## zinc-blende GaAs [F-43m], interstitial Cr
r2SCAN with HSE06 band edges results
remark: further charges may be stable
number of singly occupied orbitals in the +2 charge state: 4
number of singly occupied orbitals in the +1 charge state: 5

## Hf3NbC2N2 [No. 166], (01-18) facet, Hf3NbC2N2-terminated, with Hf3NbC2N2 beneath
r2SCAN results
work function: 2.69 eV

## Ti3Mn2RuSi3 [No. 38], (011) facet, TiMnSi-terminated, with Ru beneath
r2SCAN results
work function: 4.33 eV

## Rb2CrO4 [Pnma], (001) surface, ending in Rb over 2 O
r2SCAN results
change in distance of the outermost Rb atoms from the slab midplane on relaxation: -0.13 angstrom

## AlAs, As self-interstitial (As_{i}), in the growth limit that most favours this defect
r2SCAN with HSE06 band edges results
remark: further charges may be stable
E_form at the VBM (q = +3): 2.28 eV
E_form at the VBM (q = +2): 2.54 eV
E_form at the VBM (q = +1): 2.62 eV
E_form at the VBM (q = 0): 3.59 eV
E_form at the VBM (q = -1): 4.74 eV

## RuIrO4 [Cmmm], (010) surface, ending in O over RuIrO2
r2SCAN results
change in distance of the outermost O atoms from the slab midplane on relaxation: 0.02 angstrom

## CaFe2Sb2(PO4)6 [R-3], (10-14) surface, ending in half a plane of O over 2 O and FeSb
r2SCAN+U results
surface energy per unit area: 1.06 J/m^2

## K2Te3 [No. 62], (100) facet, Te-terminated, with K2Te beneath, from the bulk band edges
HSE06 results
electron affinity (EA): 3.93 eV

## Er3CuSnS7 [P63], Sn on Er's site
r2SCAN with HSE06 band edges results
ZPL energy for electron capture by the 0 charge state: 1.69 eV
Franck–Condon shift for electron capture at charge 0: 0.38 eV
mean phonon energy of the q → q − 1 electron-capture transition with q = 0: 27 meV
lower bound on the Huang–Rhys factor S for electron capture in charge state 0: 14.2
classical CC-diagram barrier to nonradiative electron trapping by a defect of charge 0: 1.12 eV
luminescence peak if a centre of charge 0 captures an electron radiatively: 1.31 eV

## PdB2O4 [No. 122], C-for-O substitution (CO), 16e site at (0.07, 0.66, 0.25), most favorable growth conditions for the defect
r2SCAN with HSE06 band edges results
remark: further charges may be stable
formation energy (E_F = E_g/2): 6.18 eV

## Cu2InGaSe4 [I-4], (110) surface, ending in Se over CuGa, from the bulk band edges
HSE06 results
ionization potential (IP): 5.66 eV

## Ba2Cu(PO4)2 [No. 12], (20-1) facet, Ba-terminated, with O beneath
r2SCAN results
μ_loc (topmost Cu atoms): 0.69 μ_B

## orthorhombic BaSi2 [Pnma], Ba migration by the vacancy mechanism, path: the easiest
r2SCAN on a learned potential's paths results
migration barrier: 1.18 eV

## DyZn12 [No. 139], (110) facet, terminated by a half-occupied layer of Zn, with 2 Zn and 2 Zn beneath and, on the other side, terminated by a half-occupied layer of Zn, with DyZn2 beneath
r2SCAN results
average surface energy: 1.36 J/m^2
mean surface stress (f_xx + f_yy)/2 (tension positive): 0.4 N/m

## Ba2P2Se6 [No. 14], Se vacancy defect (VSe), Wyckoff position 4e at (0.33, 0.52, 0.26)
r2SCAN+rVV10 with HSE06 band edges results
ZPL energy for electron capture by the +1 charge state: 2.73 eV
Franck–Condon shift for electron capture at charge +1: 0.62 eV
mean phonon energy of the q → q − 1 electron-capture transition with q = +1: 34 meV
lower bound on the Huang–Rhys factor S for electron capture in charge state +1: 18.3
classical CC-diagram barrier to nonradiative electron trapping by a defect of charge +1: 1.78 eV
luminescence peak if a centre of charge +1 captures an electron radiatively: 2.11 eV

## Ca2Nb2O7 [Cmc21], (010) surface, ending in O over Ca and O, from the bulk band edges
HSE06 results
electron affinity (EA): 3.27 eV